Simulation summary

Sr-Ga-Al compound SrGa4Al3 (P4/mmm) by r2SCAN => main component V_zz of the EFG tensor at Sr -0.48 ×10²¹ V/m², EFG asymmetry parameter η at the Sr site 0.00, absolute value of the nuclear quadrupole coupling constant of strontium 3.57 MHz, highest pure quadrupole resonance frequency of strontium 0.595 MHz, main component V_zz of the EFG tensor at Ga -4.28 ×10²¹ V/m², EFG asymmetry parameter η at the Ga site 0.08
Ta-Fe-Ni compound TaFeNi (Imma) by r2SCAN => main component V_zz of the EFG tensor at Ta -3.91 ×10²¹ V/m², EFG asymmetry parameter η at the Ta site 0.49, absolute value of the nuclear quadrupole coupling constant of tantalum 300 MHz, highest pure quadrupole resonance frequency of tantalum 62.6 MHz, main component V_zz of the EFG tensor at Fe -3.98 ×10²¹ V/m², EFG asymmetry parameter η at the Fe site 0.27
UMo2O8 (uranium molybdenum oxide) (Pban) by r²SCAN+U => main component V_zz of the EFG tensor at Mo 17.8 ×10²¹ V/m², EFG asymmetry parameter η at the Mo site 0.17, absolute value of the nuclear quadrupole coupling constant of molybdenum 9.44 MHz, highest pure quadrupole resonance frequency of molybdenum 2.82 MHz
Pd3Cu3Zn2 (Pmmm) by r2SCAN => main component V_zz of the EFG tensor at Zn 1.58 ×10²¹ V/m², EFG asymmetry parameter η at the Zn site 0.08, absolute value of the nuclear quadrupole coupling constant of zinc 4.65 MHz, highest pure quadrupole resonance frequency of zinc 1.39 MHz
NaAg2Bi3Se6 (sodium silver bismuth selenide) (C2/m) by r²SCAN+rVV10 => main component V_zz of the EFG tensor at Na 0.115 ×10²¹ V/m², EFG asymmetry parameter η at the Na site 0.05, absolute value of the nuclear quadrupole coupling constant of sodium 0.289 MHz, highest pure quadrupole resonance frequency of sodium 0.144 MHz, main component V_zz of the EFG tensor at Ag -0.48 ×10²¹ V/m², EFG asymmetry parameter η at the Ag site 0.95
Y2MgMnC (yttrium magnesium manganese carbide) (P4/mmm) by r2SCAN => main component V_zz of the EFG tensor at Mn -16.3 ×10²¹ V/m², EFG asymmetry parameter η at the Mn site 0.00, absolute value of the nuclear quadrupole coupling constant of manganese 130 MHz, highest pure quadrupole resonance frequency of manganese 39.0 MHz, main component V_zz of the EFG tensor at C -1.31 ×10²¹ V/m², EFG asymmetry parameter η at the C site 0.00
W-Cr-Al compound WCrAl (P3m1) by r2SCAN => main component V_zz of the EFG tensor at W -13.4 ×10²¹ V/m², EFG asymmetry parameter η at the W site 0.00, main component V_zz of the EFG tensor at Cr 1.12 ×10²¹ V/m², EFG asymmetry parameter η at the Cr site 0.00, absolute value of the nuclear quadrupole coupling constant of chromium 4.05 MHz, highest pure quadrupole resonance frequency of chromium 2.02 MHz
Y-Sc-Mg compound Y2ScMg (Imm2) by r2SCAN => main component V_zz of the EFG tensor at Sc 3.05 ×10²¹ V/m², EFG asymmetry parameter η at the Sc site 0.07, absolute value of the nuclear quadrupole coupling constant of scandium 16.2 MHz, highest pure quadrupole resonance frequency of scandium 3.47 MHz, main component V_zz of the EFG tensor at Mg -0.11 ×10²¹ V/m², EFG asymmetry parameter η at the Mg site 0.48